Calculated properties

crystal; symmetry; theory; remark; ΔEf [eV atom⁻¹]
trigonal As2BiGd3; P-3m1; MACE-MPA-0 (machine-learned potential); -; -1.3
tetragonal ordered Ga0.2Al0.8Sb; I-4m2; SCAN; doubtful: it includes the strain energy of another functional's geometry; -0.2
monoclinic Hg3PbSe2Te2; Cm; PET-OMat-S (machine-learned potential); -; -0.2
SnAs4Se7; P-3m1; LDA; doubtful: it includes the strain energy of another functional's geometry; -0.2
hexagonal AsPdY; P-6m2; r2SCAN; -; -1.3
Mo2GeSi3; C2; optB88-vdW; doubtful: it includes the strain energy of another functional's geometry; -0.1
hexagonal AsCuLi2; P63/mmc; HSE06; -; -0.6
monoclinic AsAuS2; Pm; RPA@r²SCAN; -; -0.1
trigonal Mo3S2Se6Ti; P3m1; r²SCAN+rVV10; doubtful: it includes the strain energy of another functional's geometry; -0.9
tetragonal AlAsGa2Sb2; I-4m2; PET-OMat-S (machine-learned potential); -; 0.0
monoclinic Ag2F6GaHg; C2/m; PBEsol; -; -1.6
tetragonal AlAu2CaGa; I-4m2; MS0; -; -0.7
rhombohedral HgPb4S3Se2; R3m; r2SCAN; -; -0.6
CaZnGa2Si; Imm2; LDA; doubtful: it includes the strain energy of another functional's geometry; -0.3
orthorhombic ordered HgBr0.75Cl0.75I0.5; Fmm2; LDA; -; -0.7
tetragonal MgOScY2; P4/mmm; HSE06; -; -1.2